DFT results

Formula, Space group, Theory, net magnetic moment μ [Bohr magnetons per atom]
sodium nickel oxide NaNiO2, Pmmn, r2SCAN+rVV10, 0.00